* W (Im-3m), Mn on W's site at the coherent twin boundary on (112): r2SCAN magnetic moment of the manganese atom on the lattice site closest to the fault 3.16 μ_B, m_Mn away from the fault (bulk-like site) 3.13 μ_B
* amorphous In-Ga-Zn-O (In:Ga:Zn = 1:3:2), O atom (neighbours Ga at 1.87 Å (which has 4 O), Zn at 1.89 Å (3 O), In at 2.08 Å (5 O); 3.74 Å from the defect) at an O vacancy holding one H (charge -1; as H on metal; the missing O was bonded to 2 In, 1 Ga and 1 Zn; nearest metals Ga at 2.1 Å, In at 2.2 Å, Zn at 2.2 Å, In at 2.4 Å and Zn at 3.2 Å): HSE06 on r2SCAN geometries (remark: such values missed their lab check; a learned potential made the glass; it may ionize in a larger cell; metals trap two of the electrons, and in HSE06 such forms are almost never as stable as charge +1) ¹⁷O quadrupole coupling C_Q (eQV_zz/h) 5.08 MHz, ηQ 0.07
* a-SnO₂:H_i, sample #6, 156 atoms: r2SCAN + transition-state theory (remark: a learned potential made the glass; not checked against measurements) D(H⁺)/D(D⁺) at 100 °C 1.3, D(H⁺)/D(D⁺) at 200 °C 1.3, D(H⁺)/D(D⁺) at 300 °C 1.3, D(H⁺)/D(D⁺) at 400 °C 1.4
* 3C-SiC (F-43m), Mn on Si's site, 3C polytype, charge +1, spin 1, about Td symmetry: DD-PBE0 on HSE06 geometries (remark: may be spin-contaminated) summed spin population Σρ(C) -0.57 electrons, summed spin population Σρ(Mn) 2.44 electrons, summed spin population Σρ(Si) 0.13 electrons
* clean CoSi₂(111) (Si-Co-Si trilayer at the surface) after uptake of 16.4 N/nm², removal of one surface atom as Co(g), 1.10 nm² surface cell: rev-vdW-DF2//r2SCAN+rVV10 (remark: not checked against measurements; a rebuilt layer, which a real surface needn't reach; an upper bound; r2SCAN+rVV10's magnetism here may be an artefact) removal energy at the easiest site found, with any ligands taken from the surface 5.30 eV
* Ruddlesden-Popper-type Sr₅Ti₄O₁₃ with 2 La and 2 Sc substituting for Sr and Ti, respectively, per 2 formula units, lowest-energy arrangement found, stress-free, space group P1̄, axes of the ideal Ruddlesden-Popper cell with a ≤ b: PBEsol on r2SCAN+rVV10 geometries (remark: not checked against measurements) mean Born effective charge Z*aa of O -2.96 e, bb component of the Born effective charge tensor averaged over O sites -2.96 e, ⟨Z*cc⟩ of O -2.87 e
* amorphous In-Zn mixed oxide with a molar In-to-Zn ratio of 5:1, O atom (neighbours In at 2.10 Å (which has 5 O), In at 2.14 Å (5 O), In at 2.19 Å (5 O); 3.18 Å from the defect) at an O vacancy (charge +2; the missing O was bonded to 3 In; nearest metals In at 2.3 Å, In at 2.5 Å, In at 3.2 Å, In at 3.6 Å and In at 3.7 Å), 1 eV broadening, energies calibrated against the measured ZnO peak: r2SCAN with a full core hole (remark: such values missed their lab check; a learned potential made the glass; includes a lasting rearrangement of the glass) rising-edge energy at 0.25 Mb in the O K-edge absorption spectrum 530.87 eV, O K-edge absorption centroid position in the 528–548 eV window 538.09 eV, E_peak (O K-edge XAS, peak 1 of 5) 532.0 eV, O K-edge photoabsorption peak location (no. 2 of 5) 533.6 eV, O K-edge absorption peak energy (3rd of 5 peaks) 535.1 eV, position of the 4th of 5 absorption peaks at the O K edge 537.0 eV
* surface reaction SiH₄* + Cl* ⟶ SiH₃* + HCl* over Si-terminated NbSi₂(101̄2) with 9.1 nm⁻² of preadsorbed Cl, surface cell area 1.53 nm²: harmonic transition-state theory on rev-vdW-DF2 (remark: this method missed its lab check on clean surfaces' barriers; the surface itself rearranges; an adsorbed state may be short-lived; the layer rearranges into a higher form than its reference, and a lower one may exist; the layer has a lower arrangement that the search missed; the barrier may be too high, as the path starts above the reactants' lowest state; the search may have missed a lower arrangement of the layer; may include a further rebuilding of the surface) log10 of the forward rate constant in site⁻¹ s⁻¹ at 200 °C and unit coverages -18.0, log10 of the forward rate constant in site⁻¹ s⁻¹ at 300 °C and unit coverages -13.0, log10 of the forward rate constant in site⁻¹ s⁻¹ at 400 °C and unit coverages -9.4
* an O vacancy holding one H in amorphous In-Ge oxide (In:Ge = 5:1): DD-PBE0 (remark: a learned potential made the glass; not checked against measurements; leaves out levels buried in the valence band; some of its traps are shallow in r2SCAN, and may ionise in a larger cell) site-to-site spread (SD) of the occupied defect Kohn-Sham eigenvalue, charge state -1 0.40 eV
* NH₃ adsorbed on Mo(321) with an Br precoverage of 7.2 nm⁻², surface cell area 1.11 nm²: rev-vdW-DF2 smallest bond length between N of the adsorbate and Mo of the surface 2.29 Å, intramolecular N–H bond length of the adsorbed species 1.03 Å
* monoclinic zirconia (P2₁/c), Hf_{Zr}–Ta_{Zr}, charge 0, spin 1/2, about C1 symmetry, nucleus: O with 1 Ta at 2.01 Å and 2 Zr at 2.10 to 2.16 Å, 2.01 Å from the atom with the most spin: DD-PBE0 on HSE06 geometries ¹⁷O isotropic hyperfine coupling constant 4.28 MHz, anisotropic part b of the ¹⁷O hyperfine interaction (A∥ = a_iso + 2b) -2.60 MHz, ¹⁷O nuclear quadrupole coupling e²Qq/h -1.48 MHz, net spin within the atom's Voronoi cell 0.026 electrons
* (101)-oriented alpha-cristobalite SiO₂ with 4.9 Q3 Si-OH surface sites per nm², band of the O-H stretch of OH bonded to Zr (the 3rd highest in wavenumber of 3 such; one mode per cell) at the reacting site before the step Zr-O-H* + Hf(NMe2)4 → Zr-O-Hf(NMe2)3* + HNMe2 (earlier: ZrCl4 binds at O-H and loses Cl as HCl, then H2O replaces the grafted group's Cl with OH, releasing HCl (three times)), cell area 1.6 nm²: rev-vdW-DF2 (remark: such values missed their lab check in r2SCAN+rVV10) harmonic normal-mode frequency 3678 cm-1
* CH₃C(CH₂)CH₃* → CH₃C(CH₂)CH₂* + H* on Hf/N-terminated HfN(100): harmonic transition-state theory on RPBE//rev-vdW-DF2 lg(k_fwd/s⁻¹) at 200 °C 2.6, lg(k_fwd/s⁻¹) at 300 °C 4.3, lg(k_fwd/s⁻¹) at 400 °C 5.6, common logarithm of the rate constant of the back reaction in s⁻¹ per site, at 300 °C and unit coverages -1.7, base-10 logarithm of the reactive sticking coefficient at 300 °C -12.3
* Co (cobalt) (P6₃/mmc), diffusion of interstitial F, ferromagnetic state, highest-energy saddle for three-dimensional migration, F–Co coordination number 7: RPBE QTAIM atomic charge q(F) -0.74 e, F Bader volume 7.8 Å³, atomic magnetic moment of fluorine 0.12 μ_B, change in total magnetic moment relative to the perfect crystal 0.6 μ_B
* gas-phase protolysis Ru(acac)2(CO)2 + CH3CH(CH3)OH → Ru(CH3CH(CH3)O)(acac)(CO)2 + Hacac, Hacac: acetylacetone (enol), acac: acetylacetonate: ωB97M-V//ωB97X-D3(BJ) (remark: this method missed its lab check on transition metals' reaction enthalpies) ΔH_rxn at 298 K 146.0 kJ mol⁻¹, ΔGr at 1 bar and 100 °C 139.2 kJ mol⁻¹, ΔGr at 1 bar and 200 °C 137.4 kJ mol⁻¹, ΔGr at 1 bar and 300 °C 135.7 kJ mol⁻¹, ΔGr at 1 bar and 400 °C 134.1 kJ mol⁻¹
* near-interface Ga dangling bond (three N neighbours) with an extra F, Si₃N₄ on polar-face Al₀.₂₅Ga₀.₇₅N, within Al₀.₂₅Ga₀.₇₅N at 0.6 Å from interface 1, formed by Si₃N₄ and the metal-polar (0001) surface of Al₀.₂₅Ga₀.₇₅N: HSE06 (remark: one site in one model; the site was built around H, so may be tight; a lower structure may be missing; the passivant also bonds to other atoms; not checked against measurements) energy of reaction for passivation, with the atomic chemical potential fixed by F₂ molecules and EF at the centre of the Al₀.₂₅Ga₀.₇₅N band gap (negative if energy is released) -4.33 eV, HF-based passivation reaction energy with 1/2 H₂ by-product (negative if exothermic), Fermi energy at mid-gap of Al₀.₂₅Ga₀.₇₅N -1.43 eV
* amorphous Al2O3 on amorphous InGaZnO4, Ga atom (bonded to 4 O at 1.82 to 1.92 Å; 2.3 Å from the defect's centre; 1.2 Å into the amorphous InGaZnO4 from the interface) at an O vacancy with added H and F (charge +2; 0.6 Å into the amorphous InGaZnO4 from the interface) in a stack: HSE06 (remark: one small model of the interface; includes a wider rearrangement of the stack; an unsure alignment) net charge on Ga from ground-state IAO population analysis 1.10 e
* HfO₂(1̄11) (monoclinic, fluorinated, F coverage 18.3 nm⁻²), O atom (bonded to O, and to Hf of the surface) of intact adsorbed O3, at a coverage of 0.76/nm²: PBEsol ΔSCF on r2SCAN+rVV10 geometries (remark: not checked against measurements; the surface is metastable, as it has a lower form; less sure, as electrons probably drifted into a level that the hole pulls down) chemical shift ΔEb of the oxygen 1s binding energy relative to oxygen bonded to oxygen in O₃ vapour -1.60 eV
* C vacancy near the SiO₂ interface on both polar faces of 4H-SiC (model 3), 3.8 Å into the 4H-SiC from interface 1, the Si face, (0001), of 4H-SiC against SiO2, at a site bonded to 4 Si, Fermi level at the VBM of 4H-SiC, against graphite: HISS (remark: one site in one model; not checked against measurements) ΔHf (q = +2) 1.59 eV, ΔHf (q = +1) 3.19 eV, ΔHf (q = 0) 4.97 eV, ΔHf (q = -1) 8.08 eV, ΔHf (q = -2) 11.23 eV
* H₂ adsorbed on Rh(111) with an F precoverage of 11.9 nm⁻², surface cell area 1.01 nm²: RPBE//rev-vdW-DF2 (remark: a rough estimate, and no saddle) molecular penetration barrier of the covering layer, gas-phase reference 0.50 eV
* hydroxylated α-Al2O3(0001), with 15.3 bridging OH per nm², reaction O-H* + O-SiH(NMe2)2* → (O)2SiH(NMe2)* + HNMe2 (later ligand exchange; following O-H* + SiH(NMe2)3 → O-SiH(NMe2)2* + HNMe2; the grafted Si is bonded to one O of the surface), 1.37 nm² cell: HSE06-D3(BJ)//r2SCAN+rVV10 (remark: r2SCAN+rVV10 missed its lab check on barriers; a higher saddle may lie on the way; a lower path may exist; other bonds change too; the by-product is still bonded) barrier for the back reaction of the adsorbed products 0.72 eV
* interstitial H in non-crystalline In-W oxide of metal ratio In:W = 5:1, q = -1, hydroxyl site: O coordinated by In (2.26 Å), In (2.28 Å), In (2.52 Å), next O 2.16 Å away from H: r2SCAN (remark: a learned potential made the glass; this method's wavenumbers just missed their lab check) harmonic O-H stretching frequency 3635 cm-1, O–H bond length 0.971 Å, net charge on H by Bader partitioning 0.58 e
* amorphous In-Zn oxide (In:Zn = 1:2), O atom (bonded to 1 In and 3 Zn; 3.45 Å from the defect) at an O vacancy (charge +2; the missing O was bonded to 3 Zn; nearest metals Zn at 2.1 Å, Zn at 2.2 Å, Zn at 2.8 Å, Zn at 2.8 Å and Zn at 3.2 Å): LAK on r2SCAN geometries (remark: such values missed their lab check; a learned potential made the glass; the sign means little, as η is near 1) ¹⁷O quadrupole coupling C_Q (eQV_zz/h) -1.51 MHz
* bare (100)-oriented TiN surface, one impact of a neutral 50 eV Ar atom, incident at 30° from the normal, on a line that passes 0.06 Å from N at the top and 1.98 Å from Ti 0.2 Å below the top, slab at 0 K, at the moment of the greatest force on the projectile: r2SCAN molecular dynamics (remark: one trajectory, not a mean) force F exerted on the projectile 30.7 eV/Å, distance between the projectile and the nearest N atom 1.30 Å, depth of the projectile relative to the highest host atom (positive below, negative above) -0.81 Å, projectile kinetic energy 24.45 eV